Calculations on a free-standing (101) film of 6 cation layers cut from tetragonal (P42/nmc) ZrO2 (indexed on a 3.6 × 3.6 × 5.2 Å cell, with 2 H2O taken up on each face, doped with 1 Ti for Zr per 45 Å² cell, dopants in the outermost cation layer) with r2SCAN on r2SCAN+rVV10 geometries (remark: not checked against measurements; sensitive to the arrangement of H) yield a change on doping in the vacuum-level step (face near the dopants minus far face) of 0.24 eV. Calculations on a freestanding (010)-oriented HfO₂ thin film 6 cation layers thick, cut from the ferroelectric orthorhombic Pca2_1 phase (polarization along c, 2×1 supercell of 53 Å², unpassivated, 2 Y on Hf sites plus 1 V_O, dopants in the central layers) with r2SCAN on r2SCAN+rVV10 geometries (remark: not checked against measurements; includes the doped film's leaving its phase; its sign can depend on which middle layer the dopants took) yield a change on doping in the vacuum-level step (face with the higher vacuum level before doping minus face with the lower vacuum level before doping) of -0.38 eV.